zinc-blende InP (space group F-43m), Cd on In's site next to P on In's site, charge -1, C1 symmetry, local vibrational mode: the 3rd highest of 10, mostly of atoms other than the defect's P, in a phonon gap by DFT (r2SCAN) (remark: less sure, as it changed much with one k-point) -> squared amplitude of the mode's normalized mass-weighted eigenvector on one P atom 2.26 Å from the defect's P 0.28, mode kinetic energy fraction on the top contributor of 3 nearby P atoms 0.14, fraction of the mode's kinetic energy on a nearby P atom (2nd largest contribution among 3 such atoms) 0.09, mode kinetic energy fraction on the 3rd-largest contributor of 3 nearby P atoms 0.07, squared amplitude of the mode's normalized mass-weighted eigenvector on one P atom 2.28 Å from the defect's P 0.04
bare (100) face of TiN, Ti atom (bonded to 4 F, and to N of the surface) of intact adsorbed TiF4, coverage 0.86 per nm² by RPBE ΔSCF on r²SCAN+rVV10 geometries (remark: its lab check passed, but had no case like this; less sure for a transition metal in a compound) -> E_B(Ti 2p3/2) − E_B(substrate Ti 2p3/2) 0.65 eV
the reaction CH4* → CH3* + H* on Al-terminated NiAl(100) by harmonic transition-state theory on rev-vdW-DF2 (remark: this method missed its lab check on barriers) -> log10 of the forward rate coefficient in s⁻¹ at 200 °C 1.9, log10 of the forward rate coefficient in s⁻¹ at 300 °C 3.2, log10 of the forward rate coefficient in s⁻¹ at 400 °C 4.2, log10 of the backward rate constant in site⁻¹ s⁻¹ at 300 °C and unit coverages -1.4, log₁₀ of the surface reaction probability per collision from the gas phase at 300 °C -8.3
amorphous Ga-Zn oxide (Ga:Zn = 1:1), Zn atom (bonded to 4 O; to 5 O without the defect; 2.28 Å from the defect) at an O vacancy (charge +2; the missing O was bonded to 2 Ga and 2 Zn; nearest metals Ga at 1.9 Å, Zn at 2.2 Å, Zn at 2.3 Å, Ga at 3.3 Å and Zn at 3.6 Å) by HSE06 on r²SCAN geometries (remark: such values missed their lab check; a learned potential made the glass; includes a lasting rearrangement of the glass) -> ⁶⁷Zn C_Q 18.4 MHz
CHC(O)CCHCO/Ir(100) by optB88-vdW//rev-vdW-DF2 (remark: the same calculation in rev-vdW-DF2 missed its lab check) -> reaction energy to form it from the gases CH₄, H₂O and H₂ 5.24 eV
reaction Mo(Cp)* → Mo(cyclo[CCHCHCHCH])* + H* on Si-terminated Mo5Si3(110) by RPBE//rev-vdW-DF2 -> energy barrier for the surface reaction from the adsorbed initial state 1.68 eV
the gas-phase dissociation SnCl3(NSi2H6) → SnCl2(NSi2H6) + Cl by CCSD(T)//ωB97X-D3(BJ) (remark: not checked against measurements) -> BDE at 0 K 3.67 eV
Si-for-Ru substitution at the Σ7 (321)[1̄11] STGB of CsCl-type RuAl, one solute atom per 1.00 nm² by DFT (r2SCAN) (remark: not checked against measurements) -> minimum segregation energy over all sites, relative to a substitutional site in bulk RuAl (negative if bound) -1.05 eV
HZO (HfZrO₄) (space group Pc), Sc_Hf-C_O pair, polar orthorhombic phase, Hf and Zr in alternate (001) planes, charge 0, spin 1/2, on the O site with 2 Hf and 1 Zr at a mean 2.11 Å, about C1 symmetry, nucleus: C with 1 O at 1.39 Å, 1 Hf at 2.23 Å, 1 Sc at 2.26 Å and 2 Zr at 2.36 to 2.60 Å, part of the defect and with the most spin by hybrid DFT (HSE06) (remark: this charge is never the stable one) -> ¹³C Fermi contact term a 39.1 MHz, b(¹³C) (where A∥ = a + 2b) 58.3 MHz, Voronoi atomic spin population ρ 0.602 electrons, s-orbital spin population in the atom's PAW sphere 0.016 electrons, N_p↑ − N_p↓ in the atom's PAW sphere 0.314 electrons
amorphous In-Ga-Zn oxide (In:Ga:Zn = 4:1:1), O atom (bonded to 3 In; 2.90 Å from the defect) at an O vacancy with one H 4.0 Å away (charge -1; as H on metal; the missing O was bonded to 4 In; the metals nearest to the vacant site are In at 1.7 Å, In at 1.9 Å, In at 2.0 Å, Zn at 3.7 Å and Ga at 3.8 Å) by DFT (r2SCAN) (remark: such values missed their lab check; a learned potential made the glass; metals trap two of the electrons, and in HSE06 such forms are almost never as stable as charge +1) -> ¹⁷O quadrupolar coupling constant C_Q 4.34 MHz, electric field gradient asymmetry parameter 0.55
reaction MoCp2Cl2* → MoCp2Cl* + Cl* on Mo(110) precovered with 14.3 Zn per nm², 1.75 nm² cell by r²SCAN+rVV10//rev-vdW-DF2 (remark: the same calculation in rev-vdW-DF2 missed its lab check on clean surfaces' barriers; the top lies below the separated reactants or products) -> energy barrier for the surface reaction from the adsorbed initial state -0.01 eV, saddle-point energy with respect to the gaseous reactant -1.52 eV
AlN(101̄0) (bare), band of the antisymmetric Al-N stretch of N bonded to three Al and Hf (mixed with the Hf-N stretch of N bonded to three Al and Hf; the highest in wavenumber of 3 such; one mode per cell) at the reacting site after the step Hf(NMe2)4 → Hf(NMe2)3* + NMe2*, 0.9 nm² cell by DFT (PBEsol) (remark: not checked against measurements; the product may have lower forms) -> I_IR per cell (E ⊥ surface) 41 km/mol
aqueous oxidation of the Si-C bond in Si(OH)F₂-CH₂SiH₃, a cluster model of SiC or SiCO, by H₂SO₅, 3 further explicit waters, etchant at 1 mol/L, its parts already together, multistep oxidation by ωB97M-V/C-PCM//B3LYP-D4 (remark: this method missed its lab check; probably too high, as this functional overestimates saddles with a long O-O bond) -> free energy of the second transition state with respect to the isolated reactants, C–O bond making, Si–C bond breaking, O–O bond breaking and H transfer, 25 °C 131.8 kJ mol⁻¹
reaction SiH₂(SiH₃)-SiH₃ + HF₂⁻ (Si-Si cleavage, aqueous, Si cluster model), 1 further explicit water, etchant at 1 mol/L, associative path by ωB97M-V/C-PCM//B3LYP-D4 (remark: this method missed its lab check; the change with temperature is unreliable; with so few waters the barrier may be far off) -> decadic logarithm of the Eyring–Polanyi rate per bond in s⁻¹ at 80 °C with etchant at 1 mol dm⁻³ -4.0
reaction CH₃* → CH₂* + H* on Al-terminated D023-ZrAl₃(110) by harmonic transition-state theory on RPBE//rev-vdW-DF2 -> log10 of the forward rate coefficient in s⁻¹ at 200 °C -1.8, log10 of the forward rate coefficient in s⁻¹ at 300 °C 0.6, log10 of the forward rate coefficient in s⁻¹ at 400 °C 2.3, log10 of the backward rate constant in site⁻¹ s⁻¹ at 300 °C and unit coverages 0.4
near-interface oxygen vacancy in the Al₂O₃/As-terminated GaAs(001) stack, 2.5 Å into the amorphous Al2O3 from interface 1, the upper As-terminated (001) face of GaAs against Al2O3, total charge +1, reaction: H in the O vacancy → the vacancy + H on a nearby anion by HISS + transition-state theory with a kT/h prefactor (remark: one path at one site in one model; the products have a lower arrangement; not checked against measurements) -> decadic logarithm of the ZPVE-corrected rate constant of the reverse reaction in s⁻¹ at 125 °C 4.5, decadic logarithm of the ZPVE-corrected rate constant of the reverse reaction in s⁻¹ at 400 °C 8.2